First-principles data

At the SevenNet-0+D3(BJ) (machine-learned potential) level, monoclinic AlInGa4As6 in Cm, No. 8 shows an enthalpy of formation of -0.3 eV atom⁻¹. At the GGA-PBEsol level, tetragonal CoCuAl in I4mm, No. 107 shows an enthalpy of formation of -0.2 eV atom⁻¹. At the GGA-PBE level, Y2InGaAl2N6 in P1 shows an enthalpy of formation of -1.0 eV atom⁻¹. According to GGA-PBEsol, magnesium metasilicate perovskite (remark: doubtful: it includes the strain energy of another functional's geometry) has an enthalpy of formation of -2.8 eV atom⁻¹. When it is measured, the formation enthalpy is -3.0056 eV/atom (perovskite, 298 K). At the TPSS level, MoIrO4 in P21/c (remark: doubtful: it includes the strain energy of another functional's geometry) shows an enthalpy of formation of -1.3 eV atom⁻¹. At the PBE+D3(BJ) level, a sheet of 1T-TiSe2 in P-3m1 (1 layer) shows an enthalpy of formation of -1.0 eV atom⁻¹. According to GGA-PBEsol, orthorhombic FeGeSi in Ima2, No. 46 has an enthalpy of formation of -0.3 eV atom⁻¹. At the GGA-PBE level, ZrSnO4 in I41/amd shows an enthalpy of formation of -2.3 eV atom⁻¹. According to GGA-PBE, monoclinic Hf2TiSi3C6 in Cm, No. 8 has an enthalpy of formation of -0.1 eV atom⁻¹. According to GGA-PBE, orthorhombic ZrTiSi2 in Pmc21, No. 26 (remark: doubtful: it includes the strain energy of another functional's geometry) has an enthalpy of formation of -0.8 eV atom⁻¹. At the r²SCAN level, chalcopyrite copper gallium diselenide shows an enthalpy of formation of -0.6 eV atom⁻¹. Experiment gives it a formation enthalpy of -316.6 kJ/mol. At the PBE+D3(BJ) level, monoclinic ZnCdS2 in Cm, No. 8 (remark: doubtful: it includes the strain energy of another functional's geometry) shows an enthalpy of formation of -0.8 eV atom⁻¹.